Simulation summary

compound & symmetry & method & remark & energy of formation [eV per atom] \\
\hline
monoclinic Al2 Ga2 In1 P6 Y1 & Cm & LDA & - & -0.5 \\
RbCu3HfSe4 & P-43m & MACE-MPA-0 (machine-learned potential) & - & -0.6 \\
Hf3V3Al6C10 & P-3m1 & PBEsol & - & -0.4 \\
tetragonal Al2 Co1 Cu1 & P4/mmm & PBE & doubtful: it includes the strain energy of another functional's geometry & -0.4 \\